* K2CoCr4O14·2H2O in P-1: r²SCAN+U elastic constant (C11) 34.4 GPa, elastic constant (C12) 27.8 GPa, elastic constant (C13) 17.1 GPa, elastic constant (C22) 50.8 GPa, elastic constant (C23) 21.2 GPa, elastic constant (C33) 38.9 GPa
* In3Ga4Ge2 in P-62m: DFT (r2SCAN) volume 21.2 Å³/atom
* MnPd3O8 (manganese palladium oxide) in R-3m: DFT (r2SCAN) bulk over shear modulus 1.84, longitudinal sound speed 5.45 km/s, transverse sound speed 3.06 km/s, mean sound speed 3.41 km/s, Debye temperature 438 K, minimum lattice thermal conductivity 1.2 W/(m K)
* Cl5O2Pu2 in Cmmm: r²SCAN+U mean Bader basin volume (Pu) 16.6 Å³, mean Bader basin volume (O) 16.6 Å³, mean Bader basin volume (Cl) 30.6 Å³
* Y2W3Si4 in P21/c: DFT (r2SCAN) calculated band gap with spin-orbit coupling 0.00 eV
* LuTa6Cl18 (lutetium tantalum chloride) in R-3: r²SCAN+rVV10 shifted to the HSE06 gap refractive index at 589 nm (across c) 1.71, refractive index at 589 nm (along c) 1.77
* C12H14O5S in P-1: hybrid DFT (HSE06) calculated band gap 5.99 eV
* CmOI in P4/nmm: r²SCAN+rVV10 electron effective mass 1.70 m_e